Calculated properties

crystal; case; method; length of the shortest bond between central Ga and ligand F [Å]; largest Ga–F separation between centre and ligand [Å]; θ_min(F–Ga–F) [deg]; maximum F-Ga-F angle [deg]
gaseous GaF3⁺; doublet, cation of: gallium trifluoride; ωB97X-D3(BJ); 1.673; 1.802; 68; 146